Simulation summary

DFT-HSE06 gives monoclinic SnSiGeAs4 (P2) ((001) plane strained biaxially by -1.5%) a theoretical smallest direct gap of 0.269 eV. rigid-ion Morse (force field) gives orthorhombic ordered Sn0.5Si0.5O2 (Cmmm) ((001)-plane biaxial strain: -1.5%, cell clamped out of plane) (remark: without LO-TO splitting) a highest-frequency Γ mode without LO–TO splitting of 985 cm-1.